First-principles data

r2SCAN predicts that Ba2Pt6InGa (R-3m) has a zz component of the Pt electric-field-gradient tensor in its principal axis system of 25.9 ×10²¹ V/m² and an EFG asymmetry (Pt) of 0.66.